Within LDA, Pt2RuNiSi4 (Pm) (remark: doubtful: it includes the strain energy of another functional's geometry) is found to have a ΔHf of -0.7 eV atom⁻¹.